According to DD-PBE0 on HSE06 geometries, a sulfur-on-oxygen substitution neighboring a gallium vacancy defect (SO–VGa) in beta-gallium oxide (charge 0, spin 1/2, on the Ga site with 4 O at a mean 1.84 Å and the O site with 3 Ga at a mean 1.87 Å, about C1 symmetry, nucleus: Ga with 6 O at 1.92 to 2.13 Å, 3.63 Å from the atom with the most spin) (remark: a lower, rearranged state exists; the isotropic part lacks core polarization) has an isotropic ⁶⁹Ga hyperfine coupling a of -20.8 MHz and an axial ⁶⁹Ga hyperfine coupling b (A∥ = a + 2b) of 0.85 MHz.